{"formula": "clean amorphous Al2O3 surface", "case": "surface Al atom (bonded to 5 O; 2.4 Å below the adsorbate-free surface's top heavy atom; one of 2 alike) beside intact adsorbed pyridine, surface coverage 0.90 nm⁻²", "xc": "r2SCAN+rVV10", "remark": "one small patch, and a learned potential made the glass; a bond of the surface opens", "shortest bond length Al-O [Å]": 1.75, "longest bond length Al-O [Å]": 2.16}